Within optB88-vdW//r2SCAN+rVV10, the reaction Ru(CO)3(dmbd·H)* + H2 → Ru(CO)2(dmbd·H)(H2)* + CO on TiN(111), with a full layer of O in the places of the next N, and H on one O in three, carrying the product of O-H* + Ru(dmbd)(CO)3 → O-Ru(CO)3(dmbd·H)* (0.93 nm² surface unit cell) (remark: not checked against measurements; includes a rearrangement of the surface) is found to have an energy barrier with respect to the adsorbed state of 0.64 eV.
Within optB88-vdW//r2SCAN+rVV10, the reaction C5H13O3Si* + H2 → C5H14O3Si + H* at a full inhibitor layer of trimethoxy(propyl)silane (bound by Si(nPr)(OMe)3 + H* → SiC5H13O2* + CH4O; 2.0 per nm²) on amorphous WO3 with 4.1 OH/nm² (model of the native oxide on W) (1.46 nm² surface unit cell) (remark: r2SCAN+rVV10 missed its lab check on layers' densities and losses; one patch of a glass that a learned potential made; the adsorbed and transition states count from slightly different forms of the surface; the reference surface relaxed to a lower form) is found to have an energy barrier with respect to the adsorbed state of 2.11 eV.
The reaction Ru(EtCp)2 → Ru(EtCp)* + EtCp* (Ru(EtCp)2 = bis(ethylcyclopentadienyl)ruthenium) at a full inhibitor layer of bis(dimethylamino)dimethylsilane (bound by SiMe2(NMe2)2 → SiC6H17N2* + ½ H2; 0.7 per nm²) on bare Co(0001) (1.47 nm² cell) was studied in rev-vdW-DF2//r2SCAN+rVV10 (remark: not checked against measurements; from a constrained structure, not a true saddle; the inhibitors move aside, over an unknown barrier), where its energy barrier with respect to the adsorbed state equals 0.43 eV.
Within r2SCAN+rVV10, the reaction Mo(cht)(CO)2* + H2 → Mo(cht)(CO)(H2)* + CO on amorphous Ta2O5 with 4.7 OH per nm², carrying the product of Mo(cht)(CO)3 → Mo(cht)(CO)2* + CO (1.27 nm² cell) (remark: not checked against measurements; one patch of a glass that a learned potential made; the ligand could probably leave far faster unaided; the slab has a lower form) is found to have an energy barrier with respect to the adsorbed state of 1.93 eV and an E_TS relative to the separated reactants of 1.78 eV.
Within optB88-vdW//r2SCAN+rVV10, the reaction O-H* + Si3H8 → O-SiH(SiH3)2* + H2 on amorphous Al2O3 with 7.2 OH per nm² (1.11 nm² cell) (remark: r2SCAN+rVV10 missed its lab check on barriers; a higher saddle may lie on the way; an unconfirmed saddle; includes a surface proton's move; one patch of a glass that a learned potential made; other bonds change too; the slab has a lower form) is found to have an energy barrier with respect to the adsorbed state of 1.25 eV.
The reaction Ru(EtCp)* + H2 → RuH* + EtCpH on product state of O-H* + Ru(EtCp)(dmpd) → O-Ru(EtCp)* + Hdmpd on a-HfO2 at 6.7 OH nm⁻² (1.19 nm² surface unit cell) was studied in r2SCAN+rVV10 (remark: not checked against measurements; from a constrained structure, not a true saddle; one patch of a glass that a learned potential made; the reference surface relaxed to a lower form), where its energy barrier with respect to the adsorbed state equals 0.70 eV and its E_TS relative to the separated reactants equals 0.46 eV.
The reaction MoCl5 → MoCl4(Cl)* + Cl* (in which the surface's Si-Cl bond parts, with what it took from the surface in brackets) on β-Si3N4(0001) surface with 6.0 Cl atoms and 6.0 NH groups per nm² (1.50 nm² surface unit cell) was studied in HSE06-D3(BJ)//r2SCAN+rVV10 (remark: r2SCAN+rVV10 missed its lab check on barriers), where its energy barrier with respect to the adsorbed state equals 1.84 eV and its E_TS relative to the separated reactants equals 1.32 eV.
Within HSE06-D3(BJ)//r2SCAN+rVV10, the reaction MoOF3* + H2 → MoHF3(OH)* on wurtzite CoO(0001) with 5.7 bridging OH per nm² (a model of cobalt's native oxide), carrying the product of MoOF4 → MoOF3* + F* (1.40 nm² cell) (remark: not checked against measurements; its electronic state is in doubt; the precursor's own reaction is doubtful) is found to have an energy barrier with respect to the adsorbed state of 2.12 eV, an E_TS relative to the separated reactants of 2.00 eV and a reaction energy to the adsorbed products, relative to the separated reactants of 1.13 eV.
The reaction O-H* + Ru(EtCp)2 → O-Ru(EtCp)* + EtCpH (Ru(EtCp)2 = bis(ethylcyclopentadienyl)ruthenium) on GaN(0001) surface terminated by OH on three quarters of the top Ga and by H2O on the remaining quarter (1.05 nm² surface unit cell) was studied in rev-vdW-DF2//r2SCAN+rVV10 (remark: r2SCAN+rVV10 missed its lab check on barriers; a lower path may exist; the polar slab has an unscreened field; the slab has a lower form), where its energy barrier with respect to the adsorbed state equals 2.41 eV and its E_TS relative to the separated reactants equals 1.74 eV.
The reaction C3H9Si* → CH3* + C2H6Si* at a full inhibitor layer of chlorotrimethylsilane (bound by SiMe3Cl → SiC3H9* + Cl*; 2.0 per nm²) on bare Mo(110) surface (1.54 nm² surface unit cell) was studied in r2SCAN+rVV10 (remark: this method missed its lab check on layers' densities and losses), where its energy barrier equals 0.43 eV.
Within r2SCAN+rVV10, the reaction C8H18O3P* + H2O → OctPO3H2 + OH* at a full inhibitor layer of octylphosphonic acid (bound by OctPO3H2 → PC8H18O3* + ½ H2; 5.7 per nm²) on bare Ru(0001) surface (1.57 nm² surface unit cell) (remark: this method missed its lab check on layers' densities and losses; a higher saddle may lie on the way; includes a rearrangement of the surface; other bonds change too) is found to have an energy barrier with respect to the adsorbed state of 3.56 eV.
Within optB88-vdW//r2SCAN+rVV10, the reaction O-H* + Hf(OtBu)4 → O-Hf(OtBu)3* + tBuOH (Hf(OtBu)4 = tetrakis(tert-butoxo)hafnium) on a-InGaZnO4 with an OH site density of 6.9 sites/nm² (2.33 nm² surface unit cell) (remark: r2SCAN+rVV10 missed its lab check on barriers; includes a rearrangement of the surface; one patch of a glass that a learned potential made; the adsorbed molecule has a nearly broken bond; the slab has a lower form) is found to have an energy barrier with respect to the adsorbed state of 0.18 eV.
Within optB88-vdW//r2SCAN+rVV10, the reaction Ru(C6H6)(chd·H)* + H2 → Ru(chd·H)(H2)* + C6H6 on amorphous MoO3 with 4.1 OH per nm² (a model of molybdenum's native oxide), carrying the product of O-H* + Ru(C6H6)(chd) → O-Ru(C6H6)(chd·H)* (1.46 nm² surface unit cell) (remark: not checked against measurements; a lower path may exist; from a constrained structure, not a true saddle; its electronic state is in doubt; one patch of a glass that a learned potential made; the precursor's own reaction is doubtful) is found to have an energy barrier with respect to the adsorbed state of 1.31 eV and an E_TS relative to the separated reactants of 1.16 eV.
The reaction Si-H* + Hf(MeCp)2Me(OMe) → Si-Hf(MeCp)2Me* + MeOH (Hf(MeCp)2Me(OMe) = methoxo(methyl)bis(methylcyclopentadienyl)hafnium) on H-terminated Si(110) (one H per top-layer Si atom) (1.25 nm² surface unit cell) was studied in HSE06-D3(BJ)//r2SCAN+rVV10 (remark: r2SCAN+rVV10 missed its lab check on barriers; a lower path may exist; the saddle may be that of another motion), where its energy barrier with respect to the adsorbed state equals 2.03 eV and its E_TS relative to the separated reactants equals 1.31 eV.
Within HSE06-D3(BJ)//r2SCAN+rVV10, the reaction O-H* + Mo(PhEt)2 → O-Mo(PhEt)(PhEt·H)* (Mo(PhEt)2 = bis(ethylbenzene)molybdenum) on OH-passivated 4H-SiC(0001) (one Si–OH bond per topmost Si) (0.98 nm² surface unit cell) (remark: r2SCAN+rVV10 missed its lab check on barriers; a lower path may exist; an electron probably moves on adsorption; crowded by its periodic images; on the hexagonally stacked one of this polytype's two terraces) is found to have an energy barrier with respect to the adsorbed state of 2.59 eV.
The reaction C2H5S2* → C2H4S + SH* at a full inhibitor layer of 1,2-ethanedithiol (bound by ethanedithiol → C2H5S2* + ½ H2; 6.1 per nm²) on bare Cu(111) (1.48 nm² cell) was studied in rev-vdW-DF2//r2SCAN+rVV10 (remark: r2SCAN+rVV10 missed its lab check on layers' densities and losses; its electronic state is in doubt), where its energy barrier equals 1.85 eV.
Within rev-vdW-DF2//r2SCAN+rVV10, the reaction EtOH → OEt* + H* (by O-H scission, with the H going to the surface's N; EtOH = ethanol) on distorted bare cubic TaN(100) surface (1.54 nm² surface unit cell) (remark: r2SCAN+rVV10 missed its lab check on barriers; a structure isn't fully relaxed; its electronic state is in doubt; the ideal slab's distortion is peculiar to this cell) is found to have an energy barrier with respect to the adsorbed state of 0.29 eV and an E_TS relative to the separated reactants of -0.80 eV.
Within RPBE//r2SCAN+rVV10, the reaction C8H18O3P* + H2O → OctPO3H2 + OH* at a full inhibitor layer of octylphosphonic acid (bound by OctPO3H2 → PC8H18O3* + ½ H2; 5.4 per nm²) on bare W(110) surface (1.48 nm² surface unit cell) (remark: r2SCAN+rVV10 missed its lab check on layers' densities and losses) is found to have an energy barrier with respect to the adsorbed state of 0.00 eV, an E_TS relative to the separated reactants of 0.50 eV, a reaction energy to the adsorbed products, relative to the separated reactants of 0.32 eV, a reaction energy between isolated reactants and isolated products of -1.44 eV and an E_des of the gaseous product of -1.76 eV.
Within rev-vdW-DF2//r2SCAN+rVV10, the reaction Ru(acac)3 → C15H20O6Ru* + H* (by C-H scission; Ru(acac)3 = tris(acetylacetonato)ruthenium) on bare C54-TiSi2(001) (1.57 nm² cell) (remark: r2SCAN+rVV10 missed its lab check on barriers; crowded by its periodic images; other bonds change too; the adsorbed molecule has a nearly broken bond; the slab has a lower form) is found to have an energy barrier with respect to the adsorbed state of 1.04 eV.
The reaction RuCp2 → Ru(C5H5)* + C5H5* (opening one of the surface's Si-O bonds; RuCp2 = bis(cyclopentadienyl)ruthenium) on α-cristobalite SiO2(101) surface with 4.9 Cl atoms per nm² (1.63 nm² surface unit cell) was studied in optB88-vdW//r2SCAN+rVV10 (remark: r2SCAN+rVV10 missed its lab check on barriers; other bonds change too), where its energy barrier with respect to the adsorbed state equals 5.69 eV and its E_TS relative to the separated reactants equals 5.07 eV.
The reaction MoO2Br* + H2 → MoHOBr(OH)* on amorphous TiO2 with 4.1 OH/nm², functionalized by O-H* + MoO2Br2 → O-MoO2Br* + HBr (1.46 nm² surface unit cell) was studied in rev-vdW-DF2//r2SCAN+rVV10 (remark: not checked against measurements; one patch of a glass that a learned potential made; the precursor's own reaction is doubtful), where its energy barrier with respect to the adsorbed state equals 1.56 eV, its E_TS relative to the separated reactants equals 1.48 eV and its reaction energy to the adsorbed products, relative to the separated reactants equals 0.09 eV.
The reaction Si-H* + MoCl5 → Si-Cl* + MoHCl4 on Si0.5Ge0.5(100)-(2×1):H (1 H per dimer atom) (1.22 nm² surface unit cell) was studied in optB88-vdW//r2SCAN+rVV10 (remark: r2SCAN+rVV10 missed its lab check on barriers; one random arrangement of the alloy; the saddle may be that of another motion), where its energy barrier with respect to the adsorbed state equals 0.64 eV and its E_TS relative to the separated reactants equals -0.35 eV.